Simulation summary

Crystal  Space group  Functional  Result
CuMg14VO16  Pmmm  r2SCAN+U  mean Bader basin volume (Cu) 9.6 Å³; mean Bader basin volume (Mg) 4.5 Å³; mean Bader basin volume (V) 8.4 Å³; mean Bader basin volume (O) 13.7 Å³
FeMn2O12P3  C2/c, no. 15  r2SCAN+U shifted to the HSE06 gap  refractive index at 589 nm (perpendicular to the ab plane) 2.07; refractive index at 589 nm (along b) 2.09; refractive index at 589 nm (along a) 2.24
HgI3Pu  P-1, no. 2  r2SCAN+rVV10  band centre from the valence band top (filled shells, I 5p) -2.32 eV
AsNa2Te2  P212121, no. 19  r2SCAN+rVV10  formation energy -0.7 eV per atom
Cl8KSr2Ti  P2/m, no. 10  r2SCAN+U+rVV10  hole mass (at 9° from a) 3.7 m_e; hole mass (at 9° from the normal to the ab plane) 5.3 m_e
Zn2Ti3O8  P4332  r2SCAN meta-GGA  electrons per atom (filled shells, Zn 3d) 9.9; band centre from the valence band top (filled shells, Zn 3d) -4.09 eV; electrons per atom (filled shells, Ti 3d) 1.9; band centre from the valence band top (filled shells, Ti 3d) -2.95 eV; electrons per atom (filled shells, O 2p) 5.0; band centre from the valence band top (filled shells, O 2p) -2.30 eV
Mg3O4V  Cmmm, no. 65  r2SCAN+U  bulk over shear modulus 1.35; longitudinal sound speed 9.12 km/s; transverse sound speed 5.57 km/s; mean sound speed 6.15 km/s; Debye temperature 865 K; minimum lattice thermal conductivity 2.5 W/(m K)
Zr4PtAu  P4/mcc  r2SCAN meta-GGA  shear modulus 24.1 GPa; Young's modulus 68.4 GPa; Poisson ratio 0.42; density 10.1 g/cm³; hydrostatic bulk modulus 135 GPa; universal anisotropy index 4.8
Co8IrS8  Fm-3m  r2SCAN meta-GGA  interband ε2 (3 eV) 11; interband ε2 (5 eV) 2.1
GaGe3Ti5  P63/mcm, no. 193  r2SCAN meta-GGA  electrons per atom (filled shells, Ga 4s) 1.1; band centre from the Fermi level (filled shells, Ga 4s) -6.88 eV; electrons per atom (filled shells, Ga 4p) 2.3; band centre from the Fermi level (filled shells, Ga 4p) -3.51 eV
C13H9ClN2O2  P21  r2SCAN + SOC  valence spin splitting 0.00 meV; conduction spin splitting 0.00 meV
CuLiSe3Th  Cmcm, no. 63  r2SCAN meta-GGA  band centre from the valence band top (filled shells, Se 4p) -2.45 eV
Cl6Cs2LaRb  C2/m, no. 12  r2SCAN+rVV10  hole mass (normal to the ab plane) 5.5 m_e; hole mass (along b) 7.2 m_e; hole mass (along a) 7.9 m_e
BaHfLi2S4  I-42m, no. 121  r2SCAN meta-GGA  field gradient Vzz (Li) 0.191 ×10²¹ V/m²; field gradient's asymmetry (Li) 0.00; quadrupole coupling size (Li) 0.184 MHz; highest NQR line (Li) 0.092 MHz; field gradient Vzz (Ba) -2.09 ×10²¹ V/m²; field gradient's asymmetry (Ba) 0.00
BGaNbTa  P-3m1, no. 164  r2SCAN meta-GGA  absorption of a small sphere in water (400 to 700 nm) 11 μm²/μm³; absorption of a small sphere in water (700 to 1350 nm) 5.2 μm²/μm³
HfZr3CN3  Pm-3m  r2SCAN meta-GGA  permittivity at 633 nm (ε1) -9.6; permittivity at 633 nm (ε2) 2.8
HgRb6S4  P63mc, no. 186  r2SCAN+rVV10  nearest neighbours (Hg–S) 2.62 Å; nearest neighbours (Rb–S) 3.24 Å
Ca2Cu7Ga  P-4m2, no. 115  r2SCAN meta-GGA  plasma frequency 5.51 eV; rms Fermi velocity 6.58 ×10⁵ m/s; resistivity times mean free path 11.7 ×10⁻¹⁶ Ω m²; lowest plasma frequency 4.84 eV; highest plasma frequency 5.82 eV; resistivity times mean free path along best axis 10.5 ×10⁻¹⁶ Ω m²
C13H10O4  P-1, no. 2  r2SCAN+rVV10  theoretical band gap 2.2 eV
BiF9Xe  P-1, no. 2  r2SCAN+rVV10  electrons per atom (filled shells, Bi 6s) 0.9; band centre from the valence band top (filled shells, Bi 6s) -8.40 eV; electrons per atom (filled shells, Bi 6p) 0.8; band centre from the valence band top (filled shells, Bi 6p) -3.71 eV; electrons per atom (filled shells, Xe 5p) 3.3; band centre from the valence band top (filled shells, Xe 5p) -4.39 eV
Li2AuVO2  P-3m1  r2SCAN meta-GGA  states at Fermi level with spin-orbit coupling 0.33 per eV per atom
K6SeTe2  Immm, no. 71  r2SCAN+rVV10  electron mass (along b) 0.32 m_e; electron mass (along c) 0.33 m_e; electron mass (along a) 0.33 m_e
C16H16Au2Cl4CuN10  C2/m, no. 12  r2SCAN+rVV10 shifted to the HSE06 gap  onset of direct absorption at 1 per μm 4.02 eV; theoretical onset above band gap 0.02 eV; onset of direct absorption at 10 per μm 5.66 eV; direct absorption at 589 nm 0.00 per μm; efficiency of an ideal solar cell 0.5 μm thick by direct absorption 0.0 %
AmEuO6VZr  Cm, no. 8  r2SCAN+U  mean Bader basin volume (Eu) 16.6 Å³; mean Bader basin volume (Am) 18.3 Å³; mean Bader basin volume (Zr) 9.7 Å³; mean Bader basin volume (V) 7.7 Å³; mean Bader basin volume (O) 12.5 Å³